First-principles data

ThCaRb2Se4 in P2/m, #10, neutral native Th interstitial (Th_i), 32-atom supercell, referenced to the pure elements; r2SCAN meta-GGA; defect formation energy: 3.36 eV
MnLaCsCl6 in P312, #149, Sb substitutional on Mn (Sb_Mn), 1 in every 6 substituted; r2SCAN meta-GGA; net spin moment of the cell: 26 μB; largest spin moment on one atom: 4.580 μB
AlYMg (10-10) surface in P63/mmc, #194, slab thickness = 17.4 Å; r2SCAN meta-GGA; mean distance to the nearest neighbour: 2.978 Å; distance between the film's outermost nuclei: 16.30 Å; shortest distance between two atoms: 2.917 Å
Co2Pt4AuCu in P4mm; PBEsol+DMFT; largest lasting moment of a d shell in the paramagnet: 1.455 μB; largest instantaneous moment of a d shell: 1.847 μB